Calculated properties

interface of β-Al$_{0.5}$In$_{0.25}$Ga$_{1.25}$O$_{3}$ with β-(Al$_{x}$Ga$_{1-x}$)$_{2}$O$_{3}$ (x = 0.375), (010) orientation, at the in-plane lattice constant of β-Al$_{0.25}$Ga$_{1.75}$O$_{3}$; a dielectric-dependent hybrid+SOC (remark: this method failed a lab check: barrier for holes); hole barrier from the first layer into the second 0.095 eV
4H-CdBr$_{2}$(0001) [4H polytype] with a zircon-type GdVO$_{4}$(110) overlayer; r2SCAN+rVV10 with HSE06 band edges (remark: 4f levels left out); valence offset (film less substrate) -1.01 eV; conduction offset (film less substrate) -0.44 eV
cubic RbHgF$_{3}$(100) with a tetragonal Hf$_{2}$Si(001) overlayer; r2SCAN+rVV10 with HSE06 band edges (remark: this method failed a lab check: a barrier's change between two metals on one substrate); electron barrier -0.50 eV; hole barrier 2.72 eV
a-SiO$_{2}$/Ir$_{3}$Ru interface; r2SCAN with HSE06 band edges (remark: a learned potential made the glass; doubtful); hole barrier 4.584 eV
hexagonal Pd$_{2}$Si(0001)/hexagonal WS$_{2}$(0001) interface; r2SCAN+rVV10; shortest distance across 2.42 Å; interface dipole 0.18 eV
hexagonal WB$_{2}$(0001)/monoclinic ZrSe$_{3}$(001) interface; r2SCAN+rVV10; shortest distance across 2.48 Å; interface dipole 0.25 eV
amorphous SiO$_{2}$/predominantly crystalline HfO$_{2}$ with an oxide layer of 75% tin and 25% sodium; r2SCAN with HSE06's opening (remark: a learned potential made the glass); theoretical slab gap 3.720 eV
a-Al$_{2}$O$_{3}$/crystalline Zr$_{3}$TaN$_{4}$ interface; r2SCAN with HSE06 band edges (remark: a learned potential made the glass; doubtful); hole barrier 3.34 eV